Computed values

Compound; Symmetry; Case; Functional; Result
As2Ba2Sr; P21/c; -; r2SCANh; calculated band gap 1.58 eV
Ca2Y3Ge3; P63/mcm; -; PBEsol; volume 25.0 Å³/atom
CsRbSn2I6; Pmn21; -; r2SCAN+rVV10; "binding energy of a hydrogen-like acceptor 0.8 meV; orbital radius of a hydrogen-like acceptor 157.7 Å; static permittivity that screens a point charge 61.8"
(2 0 -3) Ir7Ni2Rh2W5 surface; Pm; no spin; r2SCAN; surface energy 3.05 J/m2